Calculated properties

Formula, Symmetry, Theory, V/N [Å³/atom]
tetragonal MgMoRh₂, P4/mmm, PBEsol, 14.5
cubic Co₄MnSc, F4̄3m, LDA+U, 11.7